Simulation summary

RPBE//r2SCAN+rVV10 run on Si(111), with one Br on each top Si atom, etch step (*Si)3SiBr + H2O(g) → (*Si)2SiBr(OH) + *SiH (H2O breaking the Si-Si back bond), 1.15 nm² cell (remark: not checked against measurements) finished: E_ads = E(surface + reactant) − E(surface) − E(reactant) = 0.04 eV, energy of reaction (infinitely separated reactants to product) = 1.52 eV